DFT results

* Sc-Mg-Ir compound Sc8MgIr2 (space group C2/m): r2SCAN meta-GGA bulk modulus B_0 65 GPa
* La3Cu2Zn7 (space group R-3m): r2SCAN meta-GGA real part of the dielectric function at 633 nm -8.2, imaginary relative permittivity (2nk) at 633 nm 21
* Mg5TiO4(BO3)2 (space group Pmc21): r2SCAN meta-GGA main component V_zz of the EFG tensor at Ti -4.27 ×10²¹ V/m², electric field gradient asymmetry η at the titanium nucleus 0.58, modulus of the titanium nuclear quadrupole coupling e²Qq/h 25.5 MHz, maximum titanium nuclear quadrupole resonance (NQR) frequency 5.27 MHz
* Au-Zn-Sn compound Au8Zn2Sn (space group C2/m): r2SCAN meta-GGA absorption cross section per unit volume of a small sphere in water from 400 to 700 nm 21 μm²/μm³, absorption cross section per unit volume of a small sphere in water from 700 to 1350 nm 3.3 μm²/μm³
* La3Ga4Ge4 (space group P2/m): r2SCAN meta-GGA lightness (L*) 76, a* 0.00, color parameter b* -1, chroma in the CIE L*a*b* colour space 1
* SrRhRuO6 (space group P312): r2SCAN meta-GGA effective mass of holes in the a–b plane 0.88 m_0, m_h* (∥ c) 13 m_0
* Sc2NH2 (space group P-3m1): r2SCAN meta-GGA reflectivity for light of wavelength 450 nm 26 %, reflectivity for light of wavelength 550 nm 27 %, reflectivity for light of wavelength 633 nm 30 %, reflectivity for light of wavelength 650 nm 31 %
* strontium mercury neptunium iodide (SrHgNpI6) (space group P312): r²SCAN+rVV10 heat of formation -1.20 eV atom⁻¹
* barium nickel fluoride (BaNiF6) (space group R-3m): r²SCAN+U effective mass of holes in the a–b plane 2.9 m_0, m_h* (∥ c) 11 m_0
* K2MnGeTe4 (space group I-42m): r²SCAN+rVV10 avg. Bader vol. (K) 21.2 Å^3, avg. Bader vol. (Mn) 16.8 Å^3, avg. Bader vol. (Ge) 19.6 Å^3, avg. Bader vol. (Te) 44.3 Å^3
* Ir6Sn5B2 (space group P-62m): r2SCAN meta-GGA shortest Ir–B distance 2.18 angstrom, shortest Sn–B distance 2.68 angstrom, shortest Ir–Sn distance 2.69 angstrom
* Sc4Bi2SbSe (space group P2/m): r²SCAN+rVV10 mean net atomic charge of Sc from Bader analysis 1.57 e, mean net atomic charge of Bi from Bader analysis -1.54 e, mean net atomic charge of Sb from Bader analysis -1.69 e, mean net atomic charge of Se from Bader analysis -1.50 e